With r²SCAN+rVV10, we obtain for the etch step (*Ge)GeF3 + Cl2(g) → *GeCl + GeClF3(g) (Cl2 breaking the last Ge-Ge back bond; once the site has reacted with 2 F2) on Ge(111), with one F on each top Ge atom (1.25 nm² cell) (remark: an adsorbed atom starts beneath the surface) a product-state length of the new Ge-Cl bond of 2.20 Å.